Simulation summary

Compound  Case  Theory  Remark  log10 of the pseudo-first-order rate constant in s⁻¹ per free site, from the gas at 1 Torr and 25 °C  log10 of the pseudo-first-order rate constant in s⁻¹ per free site, from the gas at 1 Torr and 250 °C  log10 of the pseudo-first-order rate constant in s⁻¹ per free site, from the gas at 1 Torr and 600 °C  log10 of the surface reaction rate constant in s⁻¹ at 25 °C, from the adsorbed state
Si(100)(2×1)-Cl, one Cl atop each dimer atom  etch step (*Ge)(*Si)SiCl2 + HCl(g) → (*Si)SiCl3 + *GeH (HCl breaking the Si-Ge back bond; once the site has reacted with 1 Cl2; Ge in place of one of the site's Si neighbours), surface unit cell of 1.18 nm²  transition-state theory on HSE06-D3(BJ)//r2SCAN+rVV10 with a CCSD(T) cluster correction  r2SCAN+rVV10 missed its lab check on barriers; includes the strain of a crowded layer  -24.3  -12.7  -6.4  -17.5